Computed values

[r²SCAN+D3(BJ)-ATM] rhombohedral ZnCu₂Mg₄(0001) surface [R3̄m, #166], 7.0 Å thick: E_vac − E_F = 3.40 eV
[hybrid DFT (HSE06)] tetragonal ZnCu₂Cl₄ [I4̄2m, #121]: computed bandgap energy = 3.14 eV
[SCAN+rVV10] trigonal SrSbAsO₆ [P312, #149] (remark: doubtful: it includes the strain energy of another functional's geometry): formation energy = -2.09 eV atom⁻¹
[PET-MAD-S 1.6 (machine-learned potential)] HfPtZn [Cmcm], (100) surface, 8.6 Å film: surface energy γ = 2.06 J m⁻²
[vdW-DF3-opt2] cubic H₈N₂ClF [F4̄3m, #216] (remark: doubtful: the cell and its end members may not have kept one structure): E_mix (ref. H₄NF and H₄NCl, both P4̄3m) = 41.51 meV atom⁻¹
[DFT (PBEsol)] PdNb₈, thin (001)-oriented layer, thickness ≈ 14 Å, indexed as {110} in the underlying cubic cell, Ta substituted for the outermost Nb: average distance from each atom to its closest neighbor = 2.751 Å, thickness t measured between outermost atomic centres = 11.33 Å, separation between a replacement atom and the closest atom in the rest of the thin film = 2.726 Å
[MS-PBEl] Pd2TeSe2S [P21], (100) surface, 18.3 Å film: density of electronic states g(E) within roughly 0.2 eV on either side of the Fermi level = 0.328 states/eV per atom
[hybrid DFT (HSE06)] TaPdZn2 [P4/mmm], (110) surface, 8.1 Å film: E_vac − E_F = 4.42 eV
[DFT (PBEsol)] Co2PdNi2 [R-3m]: bulk modulus = 225 GPa
[vdW-DF-C09] trigonal Ni₂HfAs₂ [P3̄m1, #164]: density of electronic states g(E) within roughly 0.2 eV on either side of the Fermi level = 0.589 states/eV per atom
[hybrid DFT (HSE06)] BaIrPtO6 [P312]: net spin moment = 0.33 Bohr magnetons per atom
[DFT (r2SCAN)] tetragonal Zn₄AuCa₅(110) surface [P4/mmm, #123], 5.1 Å thick: E_vac − E_F = 2.83 eV
[DFT (r2SCAN)] α-quartz GeO₂(101̄1) surface, 3.4 Å thick: valence band maximum below the vacuum level = 7.21 eV
[hybrid DFT (HSE06)] CuPdHf, thin (110)-oriented layer, t ≈ 7 Å, outermost Cu atoms replaced with Co: net spin moment = 0.25 Bohr magnetons per atom
[DFT (PBEsol)] HfMgAs₂, thin (112̄0)-oriented layer, thickness ≈ 8 Å, indices referred to the ordered cell, Sb substituted for the outermost As: density of electronic states g(E) within roughly 0.2 eV on either side of the Fermi level = 0.329 states/eV per atom
[MS-B86bl] MoN [Pm-3m], C substituting for N, 1 in 12 (remark: doubtful: it includes the strain energy of another functional's geometry): substitutional energy = 1.97 eV
[PBEsol+DMFT] tetragonal Fe₇Mn(100) surface [I4/mmm, #139], 3.9 Å thick: max. long-lived d moment (PM state) = 3.114 μB, largest unscreened (instantaneous) d-shell local moment = 3.395 μB
[hybrid DFT (HSE06)] tetragonal In₅Ti₂ [P4/mbm, #127]: density of electronic states g(E) within roughly 0.4 eV on either side of the Fermi level = 0.473 states/eV per atom
[DFT (LDA)] rhombohedral ordered Mg₀.₅Hg₀.₅O [R3̄m, #166], Mg-site Cu, site fraction 1/13: total spin magnetic moment of the cell = 0.999 μB, maximum spin magnetic moment on a single atom = 0.585 μB
[DFT (r2SCAN)] tetragonal Sn₂YCa [P4/mmm, #123]: formation energy = -0.71 eV atom⁻¹
[optB88-vdW] tetragonal RuZr₄ [I4/m, #87] (remark: doubtful: it includes the strain energy of another functional's geometry): formation energy = -0.29 eV atom⁻¹
[DFT (r2SCAN)] La9In3C2 [P-3m1]: a = 7.326 Å, unit cell dimension c = 9.033 Å
[MS-B86bl] Y5InSe4 [I4/m], (110) surface, 12.9 Å film: E_vac − E_F = 2.27 eV
[DD-r²SCANH] trigonal InSiTe₃ [P3̄1m, #162], Te-site Be, site fraction 1/18: computed widest band gap in the vicinity of the Fermi level = 0.611 eV, computed HOMO-LUMO gap = 0.611 eV